Simulation summary

CsUPuO6 (Imma) was studied in r2SCAN+U, where its Pu-projected spin moment magnitude from a calculation with spin-orbit coupling equals 2.57 μ_B and its total spin moment (SOC included) equals 2.84 μB per formula unit.